We ran CAM-B3LYP+SOC on SrPbCr2O8 (I-4m2) and found that its calculated smallest direct gap is 6.991 eV, its shear modulus (Hill average) is 18.89 GPa, its Young's modulus (Hill average) is 51.60 GPa, its elastic constant C11 is 107.1 GPa, its elastic constant C12 is 18.70 GPa and its elastic constant C13 is 44.70 GPa.
When PbIn2Te4 (I422) is calculated with DFT-r2SCAN, the formation energy is -0.41 eV/atom.
When AuCu3-type GdSn3 is calculated with DFT-PBEsol (remark: not the ground state; without LO-TO splitting), the highest zone-center phonon frequency is 139 cm-1.
We ran DFT-PBEsol on TiMo5Ir2 (P-4m2) (+4.5% uniaxial strain along [100], other dimensions held) and found that its density of states within about 0.2 eV of the Fermi level is 1.097 states/eV per atom, its energy relative to the unstrained cell is 43.58 meV/atom and its uniaxial stress, positive in tension is 19.67 GPa.
We ran DFT-PBEsol on vanadium iron gallium carbide (VFeGaC) (P-3m1, no. 164) and found that its volume is 11.0 Å³/atom.
When gallium hydride (Ga5H9) (I4mm, no. 107) (at 1 GPa) is calculated with r²SCAN+D3(BJ), the volume is 14.3 Å³/atom.
When As1 B4 N1 P2 (P3m1, no. 156) (at 10 GPa) is calculated with DFT-r2SCAN, the change in volume is -4.983 %.
When Mg2Ni3Si Laves phase (-3% uniaxial strain along [0001]) is calculated with PET-MAD-S 1.6 (machine-learned potential), the energy relative to the unstrained cell is 9.316 meV/atom and the uniaxial stress, positive in tension is -7.736 GPa.
We ran OFR2 on Li2BaCd2Ge2 (R-3m) (+2% uniaxial strain along [1-100]) and found that its density of states within about 0.2 eV of the Fermi level is 0.248 states/eV per atom.
When cesium uranium zirconium telluride (CsUZrTe5) (Pmma, no. 51) (+2.25% shear strain between [001] and [010]) is calculated with DFT-HSE06, the density of states within about 0.4 eV of the Fermi level is 0.234 states/eV per atom, the spin polarisation near the Fermi level is 9.61 % and the largest spin moment on one atom is 1.996 μB.
We ran GW (G0W0@LDA) on cubic perovskite cesium lead bromide (-4.5% uniaxial strain along [001]) and found that its calculated smallest direct gap is 2.060 eV.
We ran r²SCAN+D3(BJ) on C12H8N2Te4 (P-1, no. 2) and found that its volume is 12.9 Å³/atom.
We ran HSE06+D3(BJ) on HfTiVSe6 (Cm) (-1.5% uniaxial strain along [010]) and found that its largest spin moment on one atom is 1.727 μB.
We ran TASK on lead(II) sulfide (PbS) (R3m, no. 160) and found that its hole mass (harmonic mean over directions) is 0.672 m_e. Measurements on PbS (Fm-3m) find a hole mass of 0.1 m_e.
We ran DFT-r2SCAN on La2AsBi (Fd-3m) and found that its formation energy is -1.57 eV/atom.
When MnPt5Co6 intermetallic (Cmmm, no. 65) is calculated with DFT-PBEsol, the net magnetic moment is 1.27 μB/atom.
When hafnium zirconium tungsten carbide (HfZrW2C4) (P2/m, no. 10) is calculated with DFT-r2SCAN, the bulk modulus is 310 GPa.
We ran rSCAN on lithium iron aluminum oxide (Li2FeAlO4) (Pmn21, no. 31) and found that its net magnetic moment is 0.62 μB/atom.
When MgNi2Cl6 (C2/m) is calculated with DFT-r2SCAN, the net magnetic moment is 0.44 μB/atom.
When iron indium silicide (Fe6InSi) (R-3m, no. 166) is calculated with DFT-PBEsol, the density is 8.414 g/cm³, the mean distance to the nearest neighbour is 2.370 Å, the lattice constant a is 4.040 Å, the lattice constant c is 20.02 Å and the mean distance from the In site to its 14 nearest neighbours is 2.701 Å.
When Al1 Cl2 Ge8 H19 N2 (P21, no. 4) is calculated with DFT (LDA), the volume is 13.8 Å³/atom.
When Al4 As4 P1 Sb1 (Imm2, no. 44) (at 2 GPa) is calculated with DFT-r2SCAN, the lattice constant a is 3.980 Å, the lattice constant b is 3.986 Å, the lattice constant c is 29.76 Å, the density is 3.941 g/cm³, the mean distance to the nearest neighbour is 2.450 Å and the shortest distance from Sb to its first shell of neighbours is 2.768 Å.
We ran PET-OMat-S (machine-learned potential) on Fe2 Ge1 Si1 (P21, no. 4) and found that its shear modulus (Hill average) is 107.9 GPa, its Young's modulus (Hill average) is 268.8 GPa, its Poisson's ratio (Hill average) is 0.245, its longitudinal speed of sound in a polycrystal is 6.536 km/s, its transverse speed of sound in a polycrystal is 3.797 km/s and its elastic Debye temperature is 551.3 K.
We ran DFT (LDA) on lead lutetium oxide (Pb2Lu2O5) (P4/mmm, no. 123) and found that its hole mass (harmonic mean over directions) is 0.524 m_e.
We ran DFT-r2SCAN on potassium palladium sulfide (K2PdS2) (Immm, no. 71) and found that its shear modulus (Hill average) is 20.18 GPa, its Young's modulus (Hill average) is 51.50 GPa, its Poisson's ratio (Hill average) is 0.276, its longitudinal speed of sound in a polycrystal is 4.369 km/s and its transverse speed of sound in a polycrystal is 2.431 km/s.
When CdPb3Zn2O6 (Cmm2) is calculated with r²SCAN+rVV10, the calculated smallest direct gap is 1.344 eV.
When Rb3PoF (Pm-3m) is calculated with DFT-PBEsol, the mean electron effective mass is 0.19 m_e.
When Mn2Au10AlIn intermetallic (I4/mmm, no. 139) (no spin) is calculated with DFT-r2SCAN, the calculated band gap is 0.00 eV.
When C3H5N9 (P-1, no. 2) is calculated with DFT (LDA), the mean electron effective mass is 2.39 m_e.
When RuAg2O2F4 (C2/m) (-3% biaxial strain in the (010) plane) is calculated with DFT-HSE06, the calculated smallest direct gap is 2.143 eV.
We ran DFT (LDA) on Al3 Ga3 S6 Se2 Te1 (Cm, no. 8) and found that its mean electron effective mass is 0.22 m_e.
We ran MACE-MPA-0 (machine-learned potential) on TaIr (Cmcm) and found that its lowest optical phonon at the zone centre (negative if imaginary) is 74.85 cm⁻¹.